crystal; space group; system; functional; cell volume per atom [Å3/atom]
Mn2NiPdAl4; Pmmm; 1:1 superlattice; PBEsol; 12.8
AgAuAl2; Pm; 1:1 superlattice; r²SCAN; 17.0